α-quartz SiO2 (P3221), nearest-neighbor O(i)–O(i) pair, q = -2
functional: r2SCAN meta-GGA
Bader charge of O (one atom 2.6 Å from the defect's centre): -1.62 e
Bader charge of O (one atom 2.7 Å from the defect's centre): -1.60 e
Bader charge of O (one atom 2.9 Å from the defect's centre): -1.62 e
Bader charge of Si (one atom 3.0 Å from the defect's centre): 3.24 e
Bader charge of O (one atom 3.1 Å from the defect's centre): -1.59 e
Bader charge of O (one atom 3.3 Å from the defect's centre): -1.60 e

monoclinic HfO2 (P21/c), Te on O's site, charge 0, on the O site with 3 Hf at 2.04 to 2.14 Å, atom: O with 3 Hf at 2.03 to 2.38 Å, 2.8 Å from the defect
functional: r2SCAN meta-GGA
Bader charge of O (ground state): -1.31 e
change in the Bader charge of O (from the perfect crystal): -0.02 e

alpha-Al2O3 (R-3c), nearest-neighbor Si(Al)–O(i) pair, charge +1, atom: O with 1 O at 1.42 Å, 1 Si at 1.65 Å and 1 Al at 2.19 Å, part of the defect
functional: r2SCAN meta-GGA
Bader charge of O (ground state): -0.83 e
change in the Bader charge of O (from the perfect crystal): 0.84 e